Simulation summary

With PET-OMat-S (machine-learned potential), we obtain for Co2Pt2CuNi (space group Pmn2_1, #31) (2 + 2 superlattice) a mean atomic volume of 13 Å³ per atom.
With LDA+U, we obtain for MnFeS2O8 (space group C2/m, #12) (1 + 1 superlattice) a maximum local spin moment of 4.649 μB.
With PBEsol, we obtain for Pb4C2SiGe (space group Pm) (1 + 1 superlattice) an average DOS within approximately ±0.4 eV of the Fermi level of 0.248 states/eV per atom.
Calculations on TiNbC (space group P3m1, #156) with PET-OMat-S (machine-learned potential) yield an E_f of -0.6 eV per atom.
Calculations on an ultrathin sheet of Ga2SeS (two layers, parallel, Se over S) with optB88-vdW (remark: doubtful) yield a conduction band minimum below the vacuum level of 4.6 eV.
Experimentally, CuGaSe2 (I-42d) has a formation enthalpy of -316.6 kJ/mol, or -0.8203 eV/atom. Calculations on chalcopyrite CuGaSe2 with BLYP (remark: doubtful: it includes the strain energy of another functional's geometry) yield an E_f of -0.5 eV per atom.
With SevenNet-0+D3(BJ) (machine-learned potential), we obtain for an ultrathin sheet of InGaSeTe (two layers, turned 180°, Se over In) a bilayer binding energy of 0.352 J/m^2.
With r2SCAN+D3(BJ), we obtain for an ultrathin sheet of GaSe (two layers, turned 180°, Se over a hollow) a conduction band minimum below the vacuum level of 3.8 eV.